Simulation summary

According to r²SCAN+rVV10, Cu4NiP2 in Pbcm has an E_f of -0.1 eV per atom. At the r²SCAN level, magnesium tetraboride (MgB4) in Pnma shows an E_f of -0.2 eV per atom. As measured, it has a formation enthalpy of -25.1 kcal/mol, or -0.218 eV/atom (298 K, high-temperature equilibrium). At the r²SCAN+rVV10 level, Ba3SbAs in Pnma shows an E_f of -1.3 eV per atom. At the r²SCAN+rVV10 level, NiTiC12F6 in P-3 shows an E_f of -1.2 eV per atom. According to r²SCAN, Be2Sc2C2S in R-3m has an E_f of -1.0 eV per atom. According to r²SCAN, HfFeMnN3 in P63mc has an E_f of -0.9 eV per atom. At the r²SCAN+U level, WNiSiO6 in P312 shows an E_f of -2.2 eV per atom. According to r²SCAN+rVV10, GaBi3Se6 in Pnma has an E_f of -0.5 eV per atom.